First-principles data

Hf1 S1 Se3 Sn1, two-dimensional crystal, keeping the HfTiSSe3 lattice by r²SCAN (remark: doubtful) -> work function 5.74 eV